Calculated properties

wurtzite aluminum nitride (P63mc), Ag substitutional on Al, charge +1, spin 3/2, about C3v symmetry, nucleus: N with 4 Al at 1.87 to 1.90 Å, 4.8 Å from the atom with the most spin, mean of 6 alike | r2SCAN on HSE06 geometries (remark: in a test radical the isotropic part was over 25% off the all-electron value) | isotropic hyperfine parameter A_iso of ¹⁴N: 1.08 MHz | dipolar hyperfine coupling T of ¹⁴N (A∥ = A_iso + 2T): 0.74 MHz
wurtzite gallium nitride, Ag substitutional on Ga, charge +1, spin 3/2, about C3v symmetry, nucleus: N with 3 Ga at 1.95 to 1.96 Å and 1 Ag at 2.14 Å, 2.14 Å from the atom with the most spin, mean of 4 alike | r2SCAN on HSE06 geometries (remark: in a test radical the isotropic part was over 25% off the all-electron value) | isotropic hyperfine parameter A_iso of ¹⁴N: 12.0 MHz | dipolar hyperfine coupling T of ¹⁴N (A∥ = A_iso + 2T): 6.42 MHz
BN (F-43m), O on N's site next to interstitial H, charge +1, spin 1/2, about C3v symmetry, nucleus: N with 4 B at 1.52 to 1.58 Å, 3.26 Å from the atom with the most spin, mean of 3 alike | hybrid DFT (HSE06) (remark: this charge is never the stable one) | isotropic hyperfine parameter A_iso of ¹⁴N: 0.55 MHz | dipolar hyperfine coupling T of ¹⁴N (A∥ = A_iso + 2T): 0.28 MHz | ¹⁴N NQCC: -0.44 MHz | asymmetry parameter η: 0.59 | ∫(ρ↑ − ρ↓) dV over the atom's Voronoi cell: 0.003 electrons | atomic p spin population ρp (PAW sphere): 0.001 electrons